Simulation summary

## Mo(110), with half a layer of O in threefold hollows (2×1), surface Mo atom (bonded to O and 10 Mo, and to O of the adsorbate; 1.1 Å below the adsorbate-free surface's top heavy atom; one of 4 alike) beside reacted H2O2 (split into 2 × OH (on Mo)), coverage 0.89 per nm²
r2SCAN+rVV10 results
remark: other products may be lower
molybdenum–oxygen bond length: 2.06 angstrom
minimum Mo–Mo bond length: 2.56 angstrom
Mo-Mo bond length (max): 3.25 angstrom
surface–adsorbate Mo–O bond length: 2.25 angstrom